First-principles data

crystal & case & method & shortest bond length from Cd to the ligand's amine N [Å] & longest bond length from Cd to the ligand's amine N [Å] & shortest Cd–ligand bond distance among the carboxyl O donors [Å] & maximum bond length d(Cd–O) to the ligand's carboxyl oxygen [Å] & distance between cadmium and the coordinated water oxygen [Å] \\
\hline
[Cd(C2H4NO2)2(H2O)2] in aqueous solution & distorted octahedral, singlet, ligand bound by 2 amine N and 2 carboxyl O; ligand, in any protonation state: glycinate & B3LYP-D4/C-PCM with no outer waters & 2.306 & 2.322 & 2.307 & 2.343 & 2.447 \\